First-principles data

According to r2SCAN meta-GGA, SrLaZn2 (space group P4/mmm, tetragonal) has a real dielectric function ε_1(633 nm) of -7.5 and an imaginary part of the dielectric constant at a wavelength of 633 nm of 18.
At the r2SCAN meta-GGA level, EuCd2P2 (space group P-3m1, trigonal) shows a real dielectric function ε_1(633 nm) of 13 and an imaginary part of the dielectric constant at a wavelength of 633 nm of 3.8.
According to r2SCAN meta-GGA, Cu3Ag (space group P-1, triclinic) has a real dielectric function ε_1(633 nm) of -11 and an imaginary part of the dielectric constant at a wavelength of 633 nm of 6.3.
At the r2SCAN meta-GGA level, Rh3In3Ga (space group R-3m, rhombohedral) shows a real dielectric function ε_1(633 nm) of -6.8 and an imaginary part of the dielectric constant at a wavelength of 633 nm of 15.